Task: estimate the r²SCAN+D3(BJ)-ATM result for TiTaCN in R3m.
Answer: D(E) averaged from about 0.4 eV below to about 0.4 eV above EF 0.315 states/eV per atom

Task: estimate the PBE+D3(BJ) result for a 2D form of InS in P-6m2 (4L).
Answer: E_vac − E_CBM 4.8 eV